First-principles data

r²SCAN on HSE06 geometries gives the Ti_Hf-Al_Hf complex in monoclinic HfO2 (charge 0, spin 1/2, about C1 symmetry, nucleus: O with 1 Al at 1.85 Å and 2 Hf at 2.03 to 2.13 Å, 2.68 Å from the atom with the most spin) (remark: a lower, rearranged state exists; in a test radical the isotropic part was over 25% off the all-electron value) a ¹⁷O hyperfine coupling (Axx + Ayy + Azz)/3 of -9.36 MHz and an anisotropic part b of the ¹⁷O hyperfine interaction (A∥ = a_iso + 2b) of -8.19 MHz. r²SCAN on HSE06 geometries gives Hf on Al's site next to Zr on Al's site in alpha-Al2O3 (R-3c) (charge +1, spin 1/2, about C3 symmetry, nucleus: O with 3 Al at 1.84 to 1.99 Å and 1 Zr at 2.02 Å, 2.02 Å from the atom with the most spin, mean of 3 alike) (remark: in a test radical the isotropic part was over 25% off the all-electron value) a ¹⁷O hyperfine coupling (Axx + Ayy + Azz)/3 of -3.64 MHz and an anisotropic part b of the ¹⁷O hyperfine interaction (A∥ = a_iso + 2b) of -2.32 MHz.